We ran LDA on tetragonal ferrous iodide in P4/mmm (at the lattice parameters of CuI₂) and found that its magnetization M is 1.1 μB/atom.

We ran revPBE on rhombohedral In₆AlP₅As₂ in R3m and found that its volume is 27 Å³ per atom.

When tetragonal CsRbCu₂Hf₂N₄ in I-42m is calculated with LDA, the calculated electronic band gap is 0.2 eV.

When orthorhombic ordered Ge₀.₅Si₀.₅O₂ in Cmmm (-3% biaxial strain parallel to (001)) is calculated with PBEsol, the static ε_r is 11.

When Sn6C5 in C2/m (+6.75% shear strain between [010] and [001]) is calculated with PBE+D3, the electronic density of states near the Fermi level (within about 0.4 eV) is 0.308 states/eV per atom, the E_strained − E_unstrained is 13.39 meV atom⁻¹ and the τ is 4.034 GPa.

When cubic Pd₂ZnBi in Fm-3m (at the lattice parameters of Pd₂AgBi) is calculated with PBE, the lowest zone-centre optic mode frequency (negative when imaginary) is 89.50 cm^-1.

We ran PBEsol on hexagonal tungsten trisulphide in P6/mmm (pressurized to 1 GPa) and found that its dilatation ΔV/V is -1.263 %.

When monoclinic Ga₄P₂AsSb in Pm is calculated with PET-OMat-S+D3(BJ) (machine-learned potential), the formation energy per atom is -0.2 eV/atom.

When dhcp aluminum ((0001)-plane biaxial strain: +3%, cell clamped out of plane) is calculated with EAM (force field), the lowest zone-centre optic mode frequency (negative when imaginary) is 87.94 cm^-1.

When vacancy-ordered double perovskite cesium hexachloroplumbate(IV) (uniaxially strained by +2.25% along [111], zero transverse strain) is calculated with PBE, the conduction-band effective mass is 0.66 m_0.

We ran PBE on hexagonal In₂Bi in P6/mmm and found that its mean magnitude of the group velocity on the Fermi surface is 9.376 10⁵ m/s.

When trigonal Li₂AlGa₂As in P3m1 is calculated with PBEsol, the volume is 18 Å³ per atom.